{"formula": "monoclinic ZrO2", "sg": "P2_1/c", "case": "Ta–Sr defect pair (Ta_{Zr}–Sr_{Zr})", "xc": "PBE0", "(2-/-) double acceptor level above the valence band [eV]": 5.31}
{"formula": "SrMgP3O2N5", "sg": "P2_1/c", "case": "(10-2) slab, PN-terminated, with O beneath, from the bulk band edges", "xc": "r2SCAN", "IP [eV]": 5.65}
{"formula": "TiGeSi", "sg": "Cmcm", "case": "(001) surface, ending in TiGeSi over TiGeSi", "xc": "r2SCAN", "directionally averaged tensile surface stress [N/m]": 2.5}
{"formula": "Sr2FeReO6", "sg": "I4/m", "case": "(101) surface, ending in half a plane of Fe over O", "xc": "r2SCAN", "workfunction [eV]": 3.25}
{"formula": "Mg0.375Zn0.625SiP2", "sg": "I-42d", "case": "random alloy", "xc": "r2SCAN", "mean separation between nearest-neighbor magnesium and phosphorus atoms [Å]": 2.50, "mean separation between nearest-neighbor zinc and phosphorus atoms [Å]": 2.39}
{"formula": "Li2CdSnS4 (lithium cadmium tin sulfide)", "sg": "Pmn2_1", "case": "antisite Sn on the Li sublattice", "xc": "HSE06", "remark": "further charges may be stable", "(+/3+) transition level above the valence band [eV]": 1.06, "(+/3+) transition level below the conduction band [eV]": 2.01, "(-/+) transition level above the valence band [eV]": 2.70, "(-/+) transition level below the conduction band [eV]": 0.36}
{"formula": "W-Ru-Al compound WRu6Al5", "sg": "Cmmm", "case": "(001) slab, terminated by a half layer of Al, with 3 Ru beneath", "xc": "r2SCAN", "directionally averaged tensile surface stress [N/m]": 1.3}
{"formula": "orthorhombic BeSiN2", "xc": "r2SCAN with HSE06 band edges", "p-type pinning energy E_pin(p) − E_VBM [eV]": 1.59, "n-type doping limit (E_CBM − EF) [eV]": 1.73}
{"formula": "BaZn2Si2O7", "sg": "Cmcm", "case": "Zn vacancy defect, under the most favorable growth conditions for the defect", "xc": "r2SCAN with HSE06 band edges", "remark": "further charges may be stable", "formation energy with the Fermi level at midgap [eV]": 2.71}
{"formula": "MgGa2Se4 (magnesium gallium selenide)", "sg": "R-3m", "xc": "r2SCAN+rVV10", "computed electronic band gap of a single layer [eV]": 1.05}
{"formula": "ZnIn2Se2S2", "sg": "P1", "case": "F-on-Se substitution, Wyckoff position 1a (0.13, 0.64, 0.73)", "xc": "r2SCAN+rVV10 with HSE06 band edges", "remark": "further charges may be stable", "(-/+) transition level above the valence band [eV]": 1.53, "(-/+) transition level below the conduction band [eV]": 0.65}
{"formula": "La6As3PS2", "sg": "C2/m", "case": "(001) slab, As-terminated, with La and S beneath", "xc": "r2SCAN+rVV10", "workfunction [eV]": 4.19}
{"formula": "beta-Si3N4", "sg": "P63/m", "case": "Hf on Si's site next to interstitial O", "xc": "HSE06", "metastable acceptor ionization energy (-/0) [eV]": 2.63, "metastable (-/0) acceptor level below the conduction band [eV]": 3.14, "metastable (2-/-) double acceptor level above the valence band [eV]": 2.04, "metastable (2-/-) double acceptor level below the conduction band [eV]": 3.73}
{"formula": "alpha-CaSiO3", "sg": "C2/c", "case": "F-on-O substitution, 8f position, fractional coordinates 0.15, 0.15, 0.19, synthesis conditions most favouring the defect", "xc": "r2SCAN with HSE06 band edges", "charge-state +1 formation energy (EF at the VB maximum) [eV]": -3.16, "charge-state 0 formation energy (EF at the VB maximum) [eV]": 2.31, "charge-state -1 formation energy (EF at the VB maximum) [eV]": 6.81}
{"formula": "HfZrO4", "case": "In migration by the interstitial mechanism, ordered ferroelectric, charge +3", "xc": "r2SCAN", "remark": "r2SCAN's barrier changed by +0.40 eV from the smaller supercell to the larger, so it may not be converged in the cell's size; this method missed its lab check", "diffusion barrier along [1 0 0] [eV]": 2.20}
{"formula": "Li3Zn2SbO6", "sg": "C2/m", "case": "Sb vacancy defect", "xc": "DD-RSH-CAM", "(5-/4-) transition level above the valence band [eV]": 3.73, "(5-/4-) transition level below the conduction band [eV]": 2.63}